DFT results

Calculations on Au5Ta (P-62m, hexagonal) with DFT-HSE06 yield a density of states within about 0.2 eV of the Fermi energy of 0.291 states/eV per atom.